Calculated properties

Compound & Symmetry & Theory & E$_{mix}$ (ref. SrB$_{2}$C$_{2}$ and CaB$_{2}$C$_{2}$, both I4/mcm) [meV per atom] \\
\hline
SrCaB$_{4}$C$_{4}$ & I422, no. 97 & RPA@r2SCAN & 9.888 \\